With RPBE, we obtain for Zr at the Σ19 symmetric tilt grain boundary of bcc Mo with boundary plane (116) and tilt axis [11̄0] (one solute atom per 0.61 nm²) (remark: the same calculation in r2SCAN missed its lab check) a segregation energy at the most stable site, relative to a substitutional site in bulk Mo (negative = favorable segregation) of -1.35 eV.